Calculated properties

We ran r²SCAN-D4/SMD//B3LYP-D4 on the aqueous H$_3$PO$_4$ etch reaction that breaks the Al-O bond of [Al(OH)$_3$-OSi(OH)$_3$]⁻ (Al-silicate model cluster) (3 further explicit waters, etchant at 1 mol/L, a path on which the metal first binds the new group) (remark: this method missed its lab check; includes the metal's uptake of water; the metal may hold too few waters; forms with a further bridge, which can be much lower, were left out) and found that its Gibbs energy of the product complex relative to the separated reactants (25 °C) is -32.5 kJ/mol.

When Si–Si bond rupture in aqueous medium with NH$_2$O⁻ as the etching species (silicon represented by the cluster Si(SiH$_3$)$_2$(OH)–SiH$_3$) (3 further explicit waters, etchant at 1 mol/L, associative path) is calculated with ωB97M-V/C-PCM//B3LYP-D4 (remark: this method missed its lab check), the Gibbs energy of the product complex relative to the separated reactants (25 °C) is -100.6 kJ/mol.